Computed values

Compound  Case  Method  Remark  Cu 2p3/2 CLS relative to the substrate component [eV]  Cu 2p3/2 initial-state shift vs. the substrate line [eV]  Final-state term of ΔEB(Cu 2p3/2) relative to the substrate peak [eV]
bare Cu2O(111)  surface Cu atom (bonded to O; 1.2 Å below the adsorbate-free surface's top heavy atom) beside reacted AlMe2(OiPr) (split into C4H10AlO (on Cu and O) and CH3 (on O)), coverage 0.81 per nm²  r2SCAN ΔSCF on r2SCAN+rVV10 geometries  its lab check passed, but had no case like this; another termination may be more stable; the surface is metastable, as it has a lower form; includes a rearrangement of the slab; other products may be lower; less sure for a transition metal in a compound  0.07  -0.29  0.36